{"formula": "Mo2GaC MAX phase", "sg": "P63/mmc", "case": "neutral C vacancy, C-rich", "xc": "r2SCAN", "defect formation energy [eV]": 0.2}
{"formula": "TiHf3C4", "sg": "R-3m, no. 166", "case": "Vac_C[0] defect, C-rich", "xc": "r2SCAN", "defect formation energy [eV]": 1.0}